| Formula | Space group | System | Theory | Remark | Result |
|---|---|---|---|---|---|
| rhodium silicide RhSi | Pnma | I trapped at a vacancy of Si, I next to 6 Rh and 4 Si | RPBE on rescaled r2SCAN geometries | not checked against measurements; the lowest interstitial has a host atom off its site, which may take a high barrier to reach; the small cell strains the interstitial, raising its energy | vacancy trapping energy of interstitial iodine neglecting zero-point energy (positive when trapping is favorable) 4.89 eV; zero-point-corrected vacancy binding energy E_bind of interstitial I (ZPE from r2SCAN, positive when binding is favorable) 4.89 eV |
| iridium oxide IrO2 | P42/mnm | I trapped at a vacancy of Ir, I next to 6 O | r2SCAN | not checked against measurements; the small cell strains the interstitial, raising its energy | vacancy trapping energy of interstitial iodine neglecting zero-point energy (positive when trapping is favorable) 8.53 eV; ZPE-corrected binding energy of interstitial iodine to the vacancy (positive for attraction) 8.53 eV |
| titanium silicide TiSi2 | Fddd | I trapped at a vacancy of Si, I next to 5 Ti and 9 Si | r2SCAN | not checked against measurements; the small cell strains the interstitial, raising its energy | vacancy trapping energy of interstitial iodine neglecting zero-point energy (positive when trapping is favorable) 4.66 eV; ZPE-corrected binding energy of interstitial iodine to the vacancy (positive for attraction) 4.65 eV |
| Ni-Al compound Ni3Al | Pm-3m | I trapped at a vacancy of Al, I next to 12 Ni | RPBE on rescaled r2SCAN geometries | not checked against measurements; run without spin, though r2SCAN would give the crystal moments; the lowest interstitial has a host atom off its site, which may take a high barrier to reach; in the undisturbed crystal it would dissolve less, bind to vacancies much more strongly and perhaps move faster; the small cell strains the interstitial, raising its energy | vacancy trapping energy of interstitial iodine neglecting zero-point energy (positive when trapping is favorable) 5.77 eV; zero-point-corrected vacancy binding energy E_bind of interstitial I (ZPE from r2SCAN, positive when binding is favorable) 5.77 eV |